Calculations on the etch step *Ga + *OH + HI(g) → *Ga-I + H2O(g) (HI turning OH into H2O, with its I going to Ga) on amorphous InGaZnO4 with a surface OH concentration of 6.9 × 10¹⁴ cm⁻² (1.16 nm² cell) with rev-vdW-DF2//r2SCAN+rVV10 (remark: not checked against measurements; one patch of a glass that a learned potential made; the surface is metastable, as it has a lower form) yield a binding energy of the reactant on the surface before reaction (negative if bound) of -0.38 eV, a ΔE_rxn (separated reactants → separated products) of -0.97 eV, a reaction energy before product desorption, relative to the separated reactants of -1.61 eV and an E_des of the gaseous product of 0.64 eV.